{"compound": "the reaction CH3NH2* → CH3NH* + H* on Mo(110)", "method": "r2SCAN+rVV10//rev-vdW-DF2", "remark": "the same calculation in rev-vdW-DF2 missed its lab check", "transition-state energy relative to the adsorbed reactant [eV]": 0.77, "saddle-point energy with respect to the gaseous reactant [eV]": -0.63}
{"compound": "the reaction cyclo[C(CHCH2)CHCHCHCH]* → cyclo[C(CHCH)CHCHCHCH]* + H* on Ru(10-11)", "method": "optB88-vdW//rev-vdW-DF2", "remark": "the same calculation in rev-vdW-DF2 missed its lab check", "transition-state energy relative to the adsorbed reactant [eV]": 0.47}
{"compound": "CH₂CNCH* → CH₂CNC* + H* on Ir(111)", "method": "rev-vdW-DF2", "remark": "this method missed its lab check", "transition-state energy relative to the adsorbed reactant [eV]": 0.64}
{"compound": "NH₂NH* → NH₂N* + H* on Rh(211)", "method": "RPBE//rev-vdW-DF2", "transition-state energy relative to the adsorbed reactant [eV]": 1.09}
{"compound": "reaction HN(CH3)2* → N(CH3)2* + H* on Si-terminated tetragonal MoSi2(112) precovered with 2.4 N(CH3)2 per nm²", "system": "A = 1.24 nm²", "method": "optB88-vdW//rev-vdW-DF2", "remark": "the same calculation in rev-vdW-DF2 missed its lab check on clean surfaces' barriers", "transition-state energy relative to the adsorbed reactant [eV]": 1.09, "transition-state energy relative to the separately adsorbed products [eV]": 1.36, "change in transition-state energy from the clean surface, with both energies relative to the gas [eV]": 0.16}
{"compound": "COH* → CO* + H* on Co/Si-terminated CoSi₂(110)", "method": "r2SCAN+rVV10//rev-vdW-DF2", "remark": "the same calculation in rev-vdW-DF2 missed its lab check", "transition-state energy relative to the adsorbed reactant [eV]": 0.68}
{"compound": "surface reaction IrH(PF₃)₂* → Ir(PF₃)₂* + H* on the Si-terminated IrSi(011) surface (axes b < a < c)", "method": "RPBE//rev-vdW-DF2", "transition-state energy relative to the adsorbed reactant [eV]": 0.44}
{"compound": "rearrangement of adsorbed Ta(CH₃O)₂(NH₃) to adsorbed Ta(CH₃OH)(CH₃O)(NH₂) on the N-terminated (101̄1) surface of ε-TaN", "method": "r2SCAN+rVV10//rev-vdW-DF2", "remark": "the same calculation in rev-vdW-DF2 missed its lab check", "transition-state energy relative to the adsorbed reactant [eV]": 1.29}